{"compound": "MoO2Cl2 adsorbed on bare Mo(110)", "system": "coverage 0.89 per nm², intact", "method": "rev-vdW-DF2", "remark": "partly dissociated, with a bond stretched by over 18%; at best metastable, as a reacted form is lower in r2SCAN+rVV10", "shortest bond from adsorbate Mo to surface Mo [Å]": 2.40}
{"compound": "Mo((CH3)3CNH)(NH3) adsorbed on Mo/N-terminated β-Mo2N(001)", "method": "rev-vdW-DF2", "shortest bond from adsorbate Mo to surface Mo [Å]": 2.28, "shortest bond from adsorbate N to surface Mo [Å]": 2.18, "longest C-C bond length within the adsorbate [Å]": 1.54, "longest Mo-N bond length within the adsorbate [Å]": 2.25, "C-N bond length within the adsorbate [Å]": 1.50}